Task: estimate the DFT (r2SCAN) result for VAlN₂ (P6₃/mmc).
Answer: K_0 311 GPa